Computed values

transition-state theory with Eckart tunneling on ωB97M-V//ωB97X-D3(BJ) gives the oxidative addition reaction Pt(PF₃)₃ + H₂ → PtH₂(PF₃)₃ in the gas phase (remark: this method missed its lab check on rates; part of the path wasn't followed, so the barrier may be higher; may be far slower at low pressure) a high-pressure-limit log₁₀(reaction efficiency per collision) at 100 °C of -5.4, a high-pressure-limit log₁₀(reaction efficiency per collision) at 200 °C of -4.8, a high-pressure-limit log₁₀(reaction efficiency per collision) at 300 °C of -4.4 and a high-pressure-limit log₁₀(reaction efficiency per collision) at 400 °C of -4.1.

B2GP-PLYP-D3(BJ)//ωB97X-D3(BJ) gives gaseous Mo(CO)2(NH3) (name: amminedicarbonylmolybdenum) (remark: not checked against measurements) a vertical photodetachment energy of the anion of 0.75 eV.